Calculated properties

clean Co(0001) surface, recoil ejection of Co from the surface, θ = 25° from the outward normal, φ random over open azimuths, highest atom Co with 9 Co-Co surface bonds, E_R = 7.9 eV, 0.63 nm² cell, T = 0 K, one trajectory / r²SCAN molecular dynamics / restoring force on the cobalt atom at t = 104.24 fs: 1.25 eV/Å / restoring force on the cobalt atom at t = 131.43 fs: 0.81 eV/Å / restoring force on the cobalt atom at t = 169.38 fs: 0.38 eV/Å